Crystal & Space group & System & Method & Remark & Result \\
\hline
aqueous-phase scission of the germanium–silicon bond in GeH$_3$-SiH$_3$ (a molecular model for SiGe) by HF & - & 3 more waters included explicitly, 1 mol dm⁻³ etchant, proceeds directly with no adduct & LC-ωPBE-D3(BJ)/SMD//B3LYP-D4 & this method missed its lab check & ΔG(separated reactants → reactant complex) at 25 °C 25.4 kJ mol⁻¹; ΔG$_{TS}$ vs. isolated reactants (Ge–F formation + Ge–Si scission + H transfer, T = 25 °C) 177.5 kJ mol⁻¹; ΔG of the product complex vs. separated reactants (25 °C) 20.2 kJ mol⁻¹ \\
BO(ads) on Ru(10$\bar{1}$5) & - & - & optB88-vdW//rev-vdW-DF2 & the same calculation in rev-vdW-DF2 missed its lab check & formation energy w.r.t. BH$_3$(g) + H$_2$O(g) + H$_2$(g) -3.04 eV \\
surface-bound SiCl$_2$N(CH$_3$)$_2$ on silicon-terminated Mo$_3$Si(110) & - & - & optB88-vdW//rev-vdW-DF2 & the same calculation in rev-vdW-DF2 missed its lab check & E$_f$ vs. CH$_4$(g), NH$_3$(g), SiH$_4$(g), HCl(g) and H$_2$(g) -2.05 eV \\
Hf(NMe2)4 adsorbed on β-Si3N4(0001) with 6.0 NH2 and 6.0 NH per nm² & - & adsorbed as the whole molecule, 0.67 per square nanometre & r²SCAN+rVV10 & - & min. d(H···N), H-bond with surface N-H as the donor 2.31 Å; largest-magnitude change in Hf-N bond length on adsorption (signed) 0.013 Å \\
splitting of adsorbed cyclo[CH(SiH$_2$)CHCHCHCH] into surface-bound Cp and SiH$_2$ fragments on the RhSi(011) slab terminated by silicon (MnP-type phase, cell edges b < a < c) & - & - & harmonic transition-state theory on RPBE//rev-vdW-DF2 & - & log10(k$_f$/s⁻¹) at 200 °C 6.9; log10(k$_f$/s⁻¹) at 300 °C 8.2; log10(k$_f$/s⁻¹) at 400 °C 9.1; log10 of the backward rate constant in site⁻¹ s⁻¹ at 300 °C and unit coverages 9.5 \\
low-density amorphous structure of InGaZnO$_4$ at 5.53 grams per cubic centimetre & - & Ga atom (bonded to 4 O; 3.05 Å from the defect) at an O vacancy (charge +2; the missing O was bonded to 2 In and 1 Ga; nearest metals In at 2.4 Å, In at 2.5 Å, Ga at 2.9 Å, Ga at 3.0 Å and Zn at 3.1 Å) & HSE06 on r²SCAN geometries & such values missed their lab check; a learned potential made the glass & ⁷¹Ga C_Q -16.2 MHz \\
hafnium nitride (HfN) & Fm$\bar{3}$m & dissolved Ag, element-rich limits at μ$_i$ = μ$_i$(pure element) or where a vacancy formation energy reaches zero, other compounds neglected & DFT-r2SCAN & this method missed its lab check & activation energy for Hf-vacancy-mediated diffusion at equilibrium under Hf-rich conditions, referenced to the most stable site 4.55 eV; Q (V_N mechanism, equilibrium, Hf-rich, from the most stable site) 4.92 eV; Q (V_Hf mechanism, equilibrium, N-rich, from the most stable site) 3.66 eV; activation energy for N-vacancy-mediated diffusion at equilibrium under N-rich conditions, referenced to the most stable site 7.58 eV \\
Cu–Kr pair (neutral atoms, isolated) & - & lowest-energy state found, with respect to the isolated atoms & scalar-relativistic ωB97M-V & not checked against measurements & V(r = 0.6 Å) 937.5 eV; V(r = 0.7 Å) 543.5 eV; V(r = 0.8 Å) 306.1 eV; V(r = 0.9 Å) 179.8 eV; V(r = 1 Å) 110.1 eV; V(r = 1.1 Å) 69.57 eV \\
TiSi2 & Fddd & free-standing 1.7 nm thick (001) film, with a the shortest axis and c the longest, 8 atomic layers, with 5.1 O atoms/nm² adsorbed in an ordered layer on the top face & RPBE on rescaled r²SCAN geometries & - & N(E$_F$) per atom of the conductor 0.466 states/(eV atom) \\
a-SiO$_2$ with a surface OH coverage of 4.1 per nm² & - & reaction [CHO2]* + Ru(EtCp)2 → EtCp* + [CHO2]Ru(EtCp) (Ru(EtCp)2 = bis(ethylcyclopentadienyl)ruthenium) at a full inhibitor layer of HCOOH (bound by HCOOH + OH* → CHO2* + H2O; 4.1 per nm²), supercell area 1.45 nm², p$_{gas}$ = 10 Pa & transition-state theory on rev-vdW-DF2//r²SCAN+rVV10 & not checked against measurements; from a constrained structure, not a true saddle; one patch of a glass that a learned potential made; the slab has a lower form; with estimated vibrations & log10 of the net turnover frequency in s⁻¹ at 150 °C, neglecting competing reactions -35.1; log10 of the net turnover frequency in s⁻¹ at 250 °C, neglecting competing reactions -29.0; log10 of the net turnover frequency in s⁻¹ at 350 °C, neglecting competing reactions -24.9 \\
isolated neutral Ag–Ag atom pair & - & lowest state identified, spin-unrestricted SCF & scalar-relativistic r²SCAN & - & excess of α over β electrons at an interatomic distance of 0.35 Å 4; excess of α over β electrons at an interatomic distance of 0.4 Å 6; excess of α over β electrons at an interatomic distance of 0.45 Å 6; excess of α over β electrons at an interatomic distance of 0.5 Å 6; excess of α over β electrons at an interatomic distance of 0.6 Å 0.00; excess of α over β electrons at an interatomic distance of 0.7 Å 0.00 \\
substrate-free film of 4 cation planes cut parallel to (100) from a halite-type AlN crystal (Fm-3m) & - & adsorbate-free & LDA on r²SCAN+rVV10 geometries & not checked against measurements & surface formation energy (mean of both faces) 1.71 J m-2; energy relative to bulk wurtzite (P63mc) 621.5 meV per cation; energy of the crystal that it was cut from relative to the bulk wurtzite (P63mc) phase 188.1 meV per cation; vacuum-level difference ΔE$_{vac}$ between the two sides (absolute value) 0.00 eV \\